Calculated properties

B3LYP-D4/C-PCM with no outer waters gives aqueous [Te(C6H5O7)(OH)4]⁻ (octahedral, singlet, ligand bound by 1 alcohol O and 1 carboxyl O, protonated at carboxyl O; ligand, in any protonation state: citrate) an O–H bond length for the most positively charged H of 0.976 Å, a zero-point energy (ZPE) of 451.9 kJ/mol and a CN of Te of 6.